Computed values

[r2SCAN] Zn4O3S (I-42m): formation energy = -1.41 eV/atom
[r²SCAN+rVV10] SnTiO3 (P21/m): formation energy = -2.55 eV/atom
[r²SCAN+U] SrCo(PO4)2 (C2/m): formation energy = -2.34 eV/atom
[r2SCAN] Fe2LaP2 (I4/mmm): formation energy = -0.92 eV/atom
[r²SCAN+rVV10] CrAgP2Se6 (C2): formation energy = -0.35 eV/atom
[r2SCAN] Ca3Bi2O7 (Cmc21): formation energy = -2.16 eV/atom
[r²SCAN+U] Ni3Fe4(PO4)6 (P-1): formation energy = -2.13 eV/atom
[r2SCAN] Li5NCl2 (R-3m): formation energy = -1.27 eV/atom
[r²SCAN+rVV10] tetragonal AuCsI3 perovskite (I4/mmm): formation energy = -0.82 eV/atom
[r²SCAN+rVV10] germanium(IV) sulfate (C2/c): formation energy = -1.37 eV/atom
[r2SCAN] Sc5NCl8 (C2/m): formation energy = -2.24 eV/atom
[r2SCAN] Ba2Cu2Cd2S5 (C2/m): formation energy = -1.25 eV/atom
[r²SCAN+rVV10] tetragonal Pb2CsCl5: formation energy = -1.71 eV/atom
[r2SCAN] BaMo2O11Se2 (Cmc21): formation energy = -1.84 eV/atom
[r2SCAN] HfCuTlS3 (Cmcm): formation energy = -1.17 eV/atom
[r2SCAN] Na3RhCl6 (P-31c): formation energy = -1.60 eV/atom [expt.: Na3RhCl6 (phase not stated): formation enthalpy = -1555.2 kJ/mol]